Simulation summary

Q: What does PBEsol ΔSCF on r2SCAN+rVV10 geometries give for a surface Si atom (bonded to O and 2 Si, and to O of the adsorbate; 1.5 Å below the adsorbate-free surface's top heavy atom) beside reacted SO2 (inserted into a surface Si-Si bond) on Si(100)-(2×1), with one OH and one H on each dimer, and every OH on the same side of the row (coverage 0.85 per nm²) (remark: its lab check passed, but had no case like this; the surface is metastable, as it has a lower form; other products may be lower)?
A: The BE(Si 2p3/2) relative to E_vac of the surface prior to adsorption (single-line experimental calibration) is 105.29 eV and the ΔBE(Si 2p3/2) vs. the substrate peak is 1.58 eV.

Task: estimate the HSE06 ΔSCF on r2SCAN+rVV10 geometries result for a surface Si atom (bonded to 3 N, and to N of the adsorbate; 0.2 Å below the adsorbate-free surface's top heavy atom; one of 2 alike) beside reacted SiH(NMe2)3 (split into C6H18N3Si (on N and Si) and H (on N)) on β-Si3N4 (0001) surface without adsorbates (areal coverage of 0.67 per square nanometer) (remark: its lab check passed, but had no case like this; the surface is metastable, as it has a lower form; other products may be lower).
Answer: BE(Si 2p3/2) relative to E_vac of the surface prior to adsorption (single-line experimental calibration) 107.59 eV and ΔBE(Si 2p3/2) vs. the substrate peak 0.78 eV